Calculations on a surface Ir atom (bonded to 9 Ir, and to Cl of the adsorbate; level with the adsorbate-free surface's top heavy atom; one of 5 alike) beside reacted GeCl4 (split into Cl3Ge (on Ir) and Cl (on Ir)) on bare Ir(111) (coverage 0.98 per nm²) with r2SCAN ΔSCF on r2SCAN+rVV10 geometries (remark: its lab check passed, but had no case like this; other products may be lower) yield a core-level Ir 4f7/2 binding energy (from the Fermi level, calibrated to one measured line) of 60.48 eV, a core-level Ir 4f7/2 binding-energy shift (relative to the substrate's own line) of -0.33 eV, an initial-state part of the Ir 4f7/2 shift (relative to the substrate's own line) of -0.34 eV and a final-state (screening) part of the Ir 4f7/2 shift (relative to the substrate's own line) of 0.01 eV.